Calculated properties

- oxygen vacancy, amorphous InGaZnO4, 3 K/ps cooling, realization no. 3 of the 168-atom cell, electron chemical potential at the CBM, atomic reference ½O2: DD-PBE0 (remark: a learned potential made the glass; not checked against measurements) min. E_f over sites (charge state +2) 2.92 eV, min. E_f over sites (charge state 0) 2.46 eV